Compound	System	Method	Remark	¹⁷O QCC (C_Q) [MHz]
amorphous Ga-Zn-O with Ga:Zn = 2:1	O atom (bonded to 2 Ga and 2 Zn at 1.87 to 2.17 Å), undefected host, quenched structure no. 5	LAK on r2SCAN geometries	such values missed their lab check; a learned potential made the glass	-4.24